Simulation summary

r²SCAN predicts that Gd1 O3 Sc1 (Pnma, #62) has a phonon mean free path at 50% cumulative lattice thermal conductivity at 300 K (BTE, r2SCAN) of 57.0 nm and a 4-phonon to total scattering rate ratio for heat-carrying modes (phonon BTE, r2SCAN, 300 K) of 14.5 %. r²SCAN+rVV10 predicts that Cr1 P1 S2 Se2 (C2/m, #12) has a phonon mean free path at 50% cumulative lattice thermal conductivity at 300 K (BTE, r2SCAN) of 68.5 nm and a 4-phonon to total scattering rate ratio for heat-carrying modes (phonon BTE, r2SCAN, 300 K) of 7.2 %.